DFT results

At the DFT-r2SCAN level, the (101) surface of Zn2InGa2 (I4/mmm) (ending in Ga over Zn) shows a WF of 4.46 eV.

At the DFT-r2SCAN level, the (110) surface plane of L12 SnPd3 (terminated by PdSn over 2 Pd) shows a WF of 4.48 eV.

According to DFT-r2SCAN, the (111) surface plane of NaCl-type ScP (terminated by a half-occupied layer of Sc over P) has a WF of 2.24 eV.

According to DFT-r2SCAN, the (100) surface of Rh2P (Fm-3m) (ending in P over 2 Rh) has a WF of 4.84 eV.